Computed values

Formula, Symmetry, Functional, Relative energy E_rel (reference: Pccn structure) [meV atom⁻¹]
alpha-quartz SiO₂, "P3₂21, #154", PBEsol, -9.23
beta-quartz GeO2, P6222, MACE-MPA-0 (machine-learned potential), 4.63